## OH-terminated m-HfO2(-111) (terminal OH: 2.3 nm⁻², bridging OH: 2.3 nm⁻²), Si atom (bonded to O and 3 C) of intact adsorbed SiMe3(OH), 0.76 nm⁻² coverage
HSE06 ΔSCF on r²SCAN+rVV10 geometries results
remark: not checked against measurements
core-level Si 2p3/2 binding-energy shift (relative to Si bonded to O and 3 C in gaseous SiMe3(OH)): -0.26 eV

## amorphous In-Ga-Zn oxide (In:Ga:Zn = 3:2:1), Ga atom (bonded to 4 O; 3.72 Å from the defect) at an O vacancy (charge 0; the missing O was bonded to 2 In and 1 Ga; nearest metals In at 1.5 Å, In at 1.8 Å, Ga at 2.2 Å, In at 3.6 Å and Ga at 3.7 Å)
DFT (r2SCAN) results
remark: not checked against measurements; a learned potential made the glass; the structure isn't a minimum in HSE06; with the core hole its sign may differ
initial-state Ga 1s core-level binding energy shift relative to the Ga average in the defect-free film: -0.32 eV
Ga 1s BE shift (initial state only, same atom, defective minus pristine): 0.15 eV

## WO3 with an amorphous structure, reaction W-O + H2S → W-SH + H-O of one molecule with one W-O bond, one 1.81 Å bond taken as typical, in a 124° W–O–W linkage with 4 O on the attacked W and 2 W on the leaving-group O, on reaching the transition state
r²SCAN+rVV10 results
remark: a learned potential made the glass; its cells are open ones, with large voids; the attacked bond doesn't fully break
Bader charge on W at the site of attack: 2.82 e
Bader charge on the leaving O atom: -1.17 e
Bader charge q of the S from the incoming molecule: -0.40 e
net Bader charge on the transferring H: 0.46 e

## N-doped Pca2₁ HfO2 with N substituting on 3.12% of the anion sublattice and compensating O vacancies on 1.56% of O sites, (111) film, +2% biaxial, Hf32O61N2 cell, uniform switching via Pbcm (O across cation planes)
DFT (r2SCAN) results
remark: the same calculation in r2SCAN+rVV10 missed its lab check; real films switch at far lower fields
forward intrinsic coercive field (maximum-slope estimate from the switching path): 22.1 MV/cm
backward-switching intrinsic Ec, from the steepest gradient of the energy–polarization path: 18.6 MV/cm